Calculated properties

Calculations on TiMn2Sr3O9 (P-3m1) with r²SCAN+SOC yield a MAE/V of -0.026 MJ/m³ and a magnetic anisotropy energy (MAE) of -0.013 meV per magnetic atom.

With DFT (r2SCAN), we obtain for Co6MgGe6 (P6/mmm) (remark: metallic, and in good metals electrons carry most of the heat) a bulk modulus divided by modulus of rigidity of 1.73, a speed of sound (longitudinal) of 6.19 km s⁻¹, a transverse speed of sound of 3.54 km s⁻¹, a Debye velocity of 3.93 km s⁻¹, a Debye characteristic temperature of 501 K and a lower limit of lattice thermal conductivity of 1.4 W m-1 K-1.

With DFT (r2SCAN), we obtain for WMgCa2N4 (Pmn21) a rate of change of the band gap with pressure of 26.5 meV/GPa, a calculated ∂Eg/∂(ln V) of -2.57 eV and a bulk modulus −V(∂P/∂V) of 96.7 GPa.

Calculations on CaPd2Pt3 (P6/mmm) with DFT (r2SCAN) yield a heat of formation of -0.5 eV per atom.

With r²SCAN+U+rVV10, we obtain for NpCo2Br8 (C2/m) a heat of formation of -1.0 eV per atom.

With DFT (r2SCAN), we obtain for Zn3AgSr2 (Imm2) a heat of formation of -0.3 eV per atom.

Calculations on CuIrLi2H6 (P-3m1) with DFT (r2SCAN) yield a conduction-band density-of-states effective mass of 1.2 m_0, a NC (300 K) of 3.1e+19 cm^-3, a gap to the next-higher conduction band of 2.02 eV, a hole effective mass of 1.1 m_0, a m*_DOS,h of 1.8 m_0 and an effective density of states for holes at T = 300 K of 6.2e+19 cm^-3.

Calculations on RhLiCs2I6 (P-3m1) with r²SCAN+SOC yield a valence-band spin-splitting energy of 0.00 meV, a valence-band spin-splitting coefficient α of 0.00 eV Å, a conduction-band spin splitting of 0.00 meV and a coefficient α of the linear-in-k spin splitting in the conduction band of 0.00 eV Å.

Calculations on Ni2DyB2 (C2/c) with DFT (r2SCAN) yield a volume per atom of 12 Å3/atom.

Calculations on Al6WTa (P4/mmm) with DFT (r2SCAN) yield a perceptual lightness L* of 76, a redness (a*) of 3, a b* value of -4 and a chroma C* of 6.

Calculations on Pt2MnSc (P4/mmm) with DFT (r2SCAN) (remark: metallic, and in good metals electrons carry most of the heat) yield a bulk modulus divided by modulus of rigidity of 2.32, a speed of sound (longitudinal) of 4.50 km s⁻¹, a transverse speed of sound of 2.35 km s⁻¹, a Debye velocity of 2.63 km s⁻¹, a Debye characteristic temperature of 311 K and a lower limit of lattice thermal conductivity of 0.81 W m-1 K-1.

Calculations on GaNaBr4 (Pnma) with r²SCAN+rVV10 shifted to the HSE06 gap yield a long-wavelength refractive index of 1.78, an ion-clamped dielectric constant of 3.18, a refractive index at a wavelength of 589 nm of 1.82, an optical birefringence (λ → ∞) of 0.015, a birefringence at a wavelength of 589 nm of 0.015 and an Abbe number (νd) of 31.

With DFT (r2SCAN), we obtain for Al2BaSi2 (P-3m1) an ε′(633 nm) of 14 and an imaginary part of the dielectric function at 633 nm of 8.1.

Calculations on Zn20Ir2U (Fd-3m) with DFT (r2SCAN) yield a total magnetic moment per atom of 0.1 μ_B/atom.

Calculations on Hf4MoIn3 (P4/mmm) with DFT (r2SCAN) yield a heat of formation of -0.2 eV per atom.

Calculations on EuOHBr (C2/m) with DFT (r2SCAN) yield a Vzz at the Eu nucleus of 13.2 ×10²¹ V/m², a quadrupole asymmetry parameter for europium of 0.56, an unsigned quadrupole coupling constant (QCC) of Eu of 288 MHz, a maximum europium nuclear quadrupole resonance (NQR) frequency of 82.0 MHz, a Vzz at the O nucleus of 12.7 ×10²¹ V/m² and a quadrupole asymmetry parameter for oxygen of 0.04.

Calculations on Sn2Ag2Sr2Ba (R-3m) with DFT (r2SCAN) yield an ε2^inter(0.5 eV) of 0.95, an ε2^inter(0.75 eV) of 5.2, an ε2^inter(1 eV) of 7.8, an ε2^inter(1.25 eV) of 6.8, an ε2^inter(1.5 eV) of 12 and an ε2^inter(2 eV) of 18.

With r²SCAN+U+rVV10, we obtain for MnKBr4 (P-1) a largest on-site spin moment (sphere-integrated) of 3.99 μ_B.

With DFT (r2SCAN), we obtain for MoNdO4Cl (Pbam) a splitting of the top two valence bands of 0.00 eV.

Calculations on Sr2Na3F7 (I4/mmm) with DFT (r2SCAN) yield a me* in the ab plane of 0.65 m_0 and an effective mass of electrons along the crystallographic c axis of 1.1 m_0.

With r²SCAN+rVV10, we obtain for Ac2Ga2S (R-3m) a perceptual lightness L* of 73, a redness (a*) of 0.00, a b* value of 6 and a chroma C* of 6.

With r²SCAN+rVV10 shifted to the HSE06 gap, we obtain for K3AsS4 (Pnma) a threshold energy for direct absorption of 1 per micrometer of 3.56 eV, a calculated E_onset − Eg of 0.25 eV, a threshold energy for direct absorption of 10 per micrometer of 3.74 eV, a direct absorption coefficient at 589 nm of 0.00 per μm and a maximum theoretical PV efficiency for a 0.5-micrometer-thick absorber (direct absorption only) of 1.0 %.

Calculations on Li4Ge3SiO10 (P1) with DFT (r2SCAN) yield a rate of change of the band gap with pressure of 36.7 meV/GPa, a calculated ∂Eg/∂(ln V) of -2.11 eV, a calculated aV (lowest direct gap) of -2.11 eV and a bulk modulus −V(∂P/∂V) of 57.3 GPa.

With r²SCAN+rVV10, we obtain for C6H6N2O2 (P21/c) an electron band mass of 4.40 m_0.

Calculations on CuBaSb2 (Cmcm) with r²SCAN+rVV10 (remark: metallic, and in good metals electrons carry most of the heat) yield a bulk modulus divided by modulus of rigidity of 2.21, a speed of sound (longitudinal) of 3.63 km s⁻¹, a transverse speed of sound of 1.93 km s⁻¹, a Debye velocity of 2.15 km s⁻¹, a Debye characteristic temperature of 212 K and a lower limit of lattice thermal conductivity of 0.46 W m-1 K-1.

With r²SCAN+rVV10, we obtain for Cu3Cs3P2 (R-3m) a nearest-neighbour bond length d(Cu–P) of 2.22 Å, a nearest-neighbour bond length d(Cs–P) of 3.59 Å and a nearest-neighbour bond length d(Cs–Cu) of 3.60 Å.

Calculations on Sn4NbTi (I4/mcm) with DFT (r2SCAN) yield a perceptual lightness L* of 75, a redness (a*) of 0.00, a b* value of 0.00 and a chroma C* of 0.00.

Calculations on PuB2 (P6/mmm) with DFT (r2SCAN) yield a heat of formation of -0.5 eV per atom.

Calculations on La5GeBi4 (I4/m) with r²SCAN+rVV10 yield a DOS at EF with SOC of 0.40 per eV per atom.

With r²SCAN+U, we obtain for PaMn2YO8 (C2) a heat of formation of -2.9 eV per atom.

Calculations on PuCu3Rb4Cl12 (Fmmm) with r²SCAN+U+rVV10 yield a Cu 3d partial density of states at the Fermi level per eV per Cu atom of 0.052, a Pu 6d partial density of states at the Fermi level per eV per Pu atom of 0.001, a Pu 5f partial density of states at the Fermi level per eV per Pu atom of 1.04 and a Cl 3p partial density of states at the Fermi level per eV per Cl atom of 0.021.

With r²SCAN+U, we obtain for CoFeAlO4 (P41) a Co 3d electron count per atom (filled states) of 7.2, an occupied Co 3d band center relative to the valence band maximum of -2.59 eV, a Fe 3d electron count per atom (filled states) of 5.6, an occupied Fe 3d band center relative to the valence band maximum of -6.27 eV, an Al 3p electron count per atom (filled states) of 0.7 and an occupied Al 3p band center relative to the valence band maximum of -4.57 eV.